Simulation summary

formula & symmetry & method & result \\
\hline
AuInAl & F-43m & PBE & elastic tensor component C$_{44}$ 27.24 GPa; Poisson's ratio (Voigt–Reuss–Hill average) 0.364; longitudinal wave speed c$_{L}$ in a polycrystal 3.536 km s⁻¹; transverse wave speed c$_{T}$ in a polycrystalline solid 1.634 km s⁻¹; Debye temperature derived from elastic moduli 197.1 K \\
PtAg$_{5}$ & P-3m1 & EAM (force field) & elastic tensor component C$_{44}$ 29.15 GPa; Poisson's ratio (Voigt–Reuss–Hill average) 0.359; longitudinal wave speed c$_{L}$ in a polycrystal 3.677 km s⁻¹; transverse wave speed c$_{T}$ in a polycrystalline solid 1.724 km s⁻¹; Debye temperature derived from elastic moduli 227.4 K \\
BaSnNb2O6 & P4/mmm & MACE-MPA-0 (machine-learned potential) & elastic tensor component C$_{44}$ 28.44 GPa; Poisson's ratio (Voigt–Reuss–Hill average) 0.371; longitudinal wave speed c$_{L}$ in a polycrystal 6.169 km s⁻¹; transverse wave speed c$_{T}$ in a polycrystalline solid 2.790 km s⁻¹; Debye temperature derived from elastic moduli 387.5 K \\
La$_{2}$MnAl$_{8}$ & P4/mmm & MACE-MPA-0 (machine-learned potential) & elastic tensor component C$_{44}$ 59.11 GPa \\